Calculated properties

Formula, Symmetry, Case, Theory, Remark, Result
BaNb₇O₉, P4/mmm, "Bi substitutional on Nb (Bi_{Nb}) (site 3 of 3), 1 out of 14", HSE12s, -, density of states within about 0.4 eV of the Fermi level 0.173 states/eV per atom
A15 Mo3Pt, Pm-3n, "Ni substituting for Pt, 1 in 8", PBEsol, -, density of states within about 0.4 eV of the Fermi level 0.990 states/eV per atom
InGa₄N₄Sb, Imm2, -, WC, -, density of states within about 0.4 eV of the Fermi level 0.099 states/eV per atom
Cr₃CoTe₈, C2/m, -, HSE06, -, density of states within about 0.4 eV of the Fermi level 0.379 states/eV per atom; spin polarisation near the Fermi level 2.69 %; largest spin moment on one atom 3.246 μB
Ca₄Ni₃Bi₈, P4̄m2, "neutral Ca vacancy defect (Vac_{Ca}) (11-fold site), 30 atoms per supercell", HISS, -, density of states within about 0.4 eV of the Fermi level 0.437 states/eV per atom
Bi₃Te₂Se₂, C2/m, "Br substitutional on Se (Br_{Se}), 10% Br-doped", PBEsol, -, density of states within about 0.4 eV of the Fermi level 0.391 states/eV per atom
NiV₂Se₄, P1̄, -, AM05, "doubtful: the average over energy may be far from the value at the Fermi level itself, and can even change the other way", density of states within about 0.4 eV of the Fermi level 0.809 states/eV per atom
AlB2-type TaB2, P6/mmm, -, MS-PBEl, -, density of states within about 0.4 eV of the Fermi level 0.318 states/eV per atom
Sr₂Au₄InSn₃, P4̄m2, -, HSE12, -, density of states within about 0.4 eV of the Fermi level 0.323 states/eV per atom
Ca₂CoNiO₂, I4̄2m, -, optB88-vdW, -, density of states within about 0.4 eV of the Fermi level 0.485 states/eV per atom; spin polarisation near the Fermi level -80.67 %; largest spin moment on one atom 0.891 μB
WReS₂Te₂, Cm, -, r2SCAN+D3(BJ), -, density of states within about 0.4 eV of the Fermi level 0.184 states/eV per atom
Mg12PdIn3, P4/mmm, -, HSE06, -, density of states within about 0.4 eV of the Fermi level 0.329 states/eV per atom
CoIn₅(100) surface, I4/mcm, 6.9 Å thick film, r2SCAN, -, density of states within about 0.4 eV of the Fermi level 0.652 states/eV per atom
Ni2CuAl, I-4m2, "Au substituting for Ni (site 1 of 2), 1 in 16", OFR2, -, density of states within about 0.4 eV of the Fermi level 0.680 states/eV per atom
ScRh6P4, P-6, -, r2SCAN+SOC, -, density of states within about 0.4 eV of the Fermi level 0.446 states/eV per atom
Ga₂Al₄N₃As₃, P3m1, "neutral As on the N site (As_{N}) (next to 4 Al), 36 atoms per supercell", optB88-vdW, -, density of states within about 0.4 eV of the Fermi level 0.091 states/eV per atom
Au₅Sn₂Sb₂, C2/m, "neutral Sn on the Sb site (Sn_{Sb}), 27 atoms per supercell", r2SCAN, -, density of states within about 0.4 eV of the Fermi level 0.361 states/eV per atom
Ca2Zn3Ga4Sn, C222, -, AM05, -, density of states within about 0.4 eV of the Fermi level 0.249 states/eV per atom
Pd₃CuZn, Cmcm, -, r2SCAN, -, density of states within about 0.4 eV of the Fermi level 0.471 states/eV per atom
Nb₂WMoSe₈, P6̄m2, "neutral W on the Se site (W_{Se}) (site 3 of 4), 36 atoms per supercell", GFN1-xTB (tight binding), -, density of states within about 0.4 eV of the Fermi level 0.528 states/eV per atom
tantalum triselenide, P2₁/m, "Y substitutional on Ta (Y_{Ta}) (site 2 of 2), 1 out of 8", vdW-DF-C09, -, density of states within about 0.4 eV of the Fermi level 0.196 states/eV per atom
Ti₄MoSi₃, Cmmm, "neutral interstitial O atom (Oᵢ), 32 atoms per supercell", r2SCAN+D3(BJ), -, density of states within about 0.4 eV of the Fermi level 0.700 states/eV per atom
Sc₂Pd₄ZnIn, R3̄m, "Mg substitutional on Sc (Mg_{Sc}), 1 out of 8", r2SCAN+SOC, -, density of states within about 0.4 eV of the Fermi level 0.494 states/eV per atom
WMo₆, I4/mmm, "Nb substitutional on Mo (Nb_{Mo}) (site 3 of 3), 16.7% Nb-doped", r2SCAN+D3(BJ)+SOC, -, density of states within about 0.4 eV of the Fermi level 0.489 states/eV per atom
IrGe₂, Fm3̄m, "neutral Ge vacancy defect (Vac_{Ge}), 24 atoms per supercell", rev-vdW-DF2, -, density of states within about 0.4 eV of the Fermi level 0.547 states/eV per atom
Ti₂NbCo₃, C2/c, -, PBEsol, -, density of states within about 0.4 eV of the Fermi level 0.842 states/eV per atom
Sr2PdZn5, P21/m, -, PBEsol, -, density of states within about 0.4 eV of the Fermi level 0.477 states/eV per atom
W₅Cr₃N₈, P3m1, "Ti substitutional on Cr (Ti_{Cr}) (site 1 of 3), 8.33% Ti-doped", HSE06, doubtful: the cell isn't fully relaxed, density of states within about 0.4 eV of the Fermi level 0.253 states/eV per atom; spin polarisation near the Fermi level 13.74 %; net spin moment of the cell 24.12 μB; largest spin moment on one atom 2.054 μB
epsilon-FeSi-type nickel monosilicide, -, -, rSCAN, -, density of states within about 0.4 eV of the Fermi level 0.324 states/eV per atom
Ba3Sc2HfO9, P-3m1, "neutral Ba vacancy (site 1 of 2), 30-atom cell", SCAN, -, density of states within about 0.4 eV of the Fermi level 0.942 states/eV per atom
Li2NiCuO4, P2/m, "Co substituting for Ni, 1 in 4", PBEsol, -, density of states within about 0.4 eV of the Fermi level 0.271 states/eV per atom; spin polarisation near the Fermi level -20.18 %; net spin moment of the cell 0.776 μB; largest spin moment on one atom 0.482 μB
rhombohedral divanadium trioxide, -, "Zr substitutional on vanadium (Zr_{V}), 1 out of 16", HSE06, -, density of states within about 0.4 eV of the Fermi level 0.005 states/eV per atom; net spin moment of the cell 31 μB; largest spin moment on one atom 1.957 μB